Computed values

Formula  Case  Functional  Remark  0/-1 trap level above the valence band edge of 4H-SiC [eV]
C DB backed by three Si atoms near the interface of SiO2 with the polar faces of 4H-SiC, interface model 4  0.9 Å into the 4H-SiC from its (000-1) carbon-face interface with SiO2 (interface 2)  TASK  one site in one model; the same calculation in HSE06 failed its lab check  1.09